Computed values

HSE predicts that LaTaAs$_2$ in R-3m has a calculated band gap of 0.00 eV.

DD-r2SCANH predicts that ordered CaCd$_{0.5}$Zn$_{0.5}$Se$_2$ in R3m has a calculated band gap of 2.76 eV.

DD-r2SCANH predicts that strontium dioxide (SrO$_2$) in Immm has a calculated band gap of 6.19 eV.

HSE gives SrBe$_2$PAs in I4mm a calculated band gap of 1.27 eV.